Computed values

DFT (r2SCAN) run on melt-quenched amorphous InGaZnO4 (quench rate 3 K/ps), In atom (bonded to 5 O; 3.78 Å from the defect) at an O vacancy holding one H (charge -1; as H on metal; the missing O was bonded to 2 Ga and 1 Zn; nearest metals Zn at 1.4 Å, Ga at 1.4 Å, Ga at 2.0 Å, Zn at 3.4 Å and Zn at 3.7 Å) (remark: such values missed their lab check, which had only other elements; a learned potential made the glass; it may ionize in a larger cell; metals trap two of the electrons, and in HSE06 such forms are almost never as stable as charge +1) finished: ¹¹⁵In quadrupolar coupling constant C_Q = -138 MHz, η (EFG) = 0.75